Calculated properties

r²SCAN run on Cs2CdGeTe4 (I-42m), (100) surface, 18.0 Å film finished: ionization potential = 5.31 eV
GGA-PBEsol run on Mg2Sc2Ir4B (I4/mmm) finished: volume = 14.9 Å³ per atom
optB86b-vdW run on rhombohedral Ag3Se3Sn (No. 148), germanium substitutional on tin, 1 out of 4 (remark: doubtful: the cells may differ in a second way, such as a distortion that only some of them made, so their differences needn't come from the stated change) finished: density of states within about 0.4 eV of the Fermi level = 0.277 states/eV per atom
CHGNet 0.3.0 (machine-learned potential) run on K8BC7 (P1), middle pair finished: interaction energy of the pair (negative for attraction) = 0.084 eV
AM05 run on orthorhombic B4Mg2Rh5 (No. 69) (remark: doubtful: it includes the strain energy of another functional's geometry) finished: formation energy = -0.41 eV per atom
PET-OMAD-S (machine-learned potential) run on La2Rh2Zn (C2/c), (001) surface, 3.8 Å film finished: surface energy = 1.24 J/m²
GGA-PBEsol run on rhombohedral AuNi2Sn4 (No. 166), (11-20)-oriented surface, thickness t = 4.2 Å (remark: doubtful) finished: density of states within about 0.2 eV of the Fermi level = 0.548 states/eV per atom
r²SCAN run on Cu5Zn2Al, (100) film, about 7 Å thick ({110} on the underlying tetragonal axes), with Sn for the outermost Al (remark: doubtful) finished: density of states within about 0.2 eV of the Fermi level = 0.322 states/eV per atom